Computed values

crystal & symmetry & case & theory & remark & result & observed \\
\hline
tetragonal LiLaTi2O6 & I-42m, tetragonal & - & PBEsol & doubtful & orientationally averaged effective hole mass (harmonic average) 2.282 mₑ & - \\
SnSi6C7 & R3m & +3% uniaxial strain along [11-20] & GFN1-xTB (tight binding) & - & electron effective mass 0.66 mₑ & - \\
orthorhombic ordered AlP0.25As0.75 & Pmm2, orthorhombic & - & GW (G₀W₀@PBE) & - & theoretical minimum vertical band gap 2.046 eV & - \\
hexagonal Zn5Ga & P-6m2, hexagonal & ε = -4.5% along [1-100], all other strain components zero & PBEsol & - & average nearest-neighbor distance 2.589 Å; minimum first-shell coordination distance d_min of Zn 2.589 Å; first-shell Zn bond distance (max.) 3.019 Å & - \\
orthorhombic AuAg9In2 & Cmmm, orthorhombic & uniaxially strained by -0.8% along [100] & PBEsol & - & atomic volume 17.3 Å3/atom & - \\
orthorhombic Zr3N2O3 & Cmc2_1, orthorhombic & - & PBEsol & doubtful: it includes the strain energy of another functional's geometry & formation energy -2.68 eV atom⁻¹ & - \\
orthorhombic Te2Ta2S9 & Fdd2, orthorhombic & - & PBEsol & - & electron effective mass 1.16 mₑ & - \\
cubic Ca & Im-3m, cubic & - & PET-OMAD-S (machine-learned potential) & - & arithmetic mean of the Voigt and Reuss shear moduli 7.58 GPa; isotropic Young's modulus in the Voigt–Reuss–Hill (VRH) scheme 19.87 GPa; stiffness matrix element C11 20.31 GPa; stiffness matrix element C12 16.03 GPa; stiffness matrix element C44 16.39 GPa; ν_VRH 0.310 & Ca (Fm-3m): shear modulus 7.38 GPa (348 K), Young's modulus 19.61 GPa (298 K), Poisson's ratio 0.305 \\
orthorhombic NbTiGe2 & Cmmm, orthorhombic & - & vdW-DF-C09 & - & atomic volume 16.3 Å3/atom & - \\
rhombohedral Pd3Ni4 & R-3m, rhombohedral & ferromagnetic order & PBEsol & - & atomic volume 12.4 Å3/atom & - \\
tetragonal TaO2 & I4_1/amd, tetragonal & pressure: 6 GPa & r2SCAN & doubtful: it includes the strain energy of another functional's geometry & H − H_rutile 29.69 meV per atom & - \\
cubic TiTa2 & Fd-3m, cubic & - & MACE-MPA-0 (machine-learned potential) & - & lowest ω_opt(Γ) (< 0 if imaginary) 40.69 1/cm & - \\
HfZr3O8 & P-4m2 & -2.4% biaxial strain in the (001) plane & PBEsol & - & ε⊥ (normal to the (001) plane) 1.187 % & - \\
hcp Tm & P63/mmc & -3% uniaxial strain along [11-20] & PET-OMat-S (machine-learned potential) & - & E(ε) − E(0) 5.200 meV per atom; uniaxial stress σ (positive in tension) -1.878 GPa & - \\
tetragonal CoNi2Ge6 & I4/mmm, tetragonal & (001) in-plane biaxial strain of +0.5% & PBEsol & - & atomic volume 15.6 Å3/atom & - \\
monoclinic Na4AgAlSn2 & C2/m, monoclinic & - & PET-OMAD-S (machine-learned potential) & - & formation energy -0.13 eV atom⁻¹ & - \\